Calculated properties

| Compound | Space group | Functional | Result |
|---|---|---|---|
| Ba2FeNbO6 | P-3m1 | r2SCAN+U | O 2p orbital occupancy per atom 5.1; mean energy of the filled oxygen 2p states measured from the valence band edge -2.18 eV |
| RhSc4Ge8 | Pmm2, no. 25 | r²SCAN | Ge 4p orbital occupancy per atom 2.8; centre of gravity of the occupied Ge 4p states with respect to the Fermi energy -3.28 eV |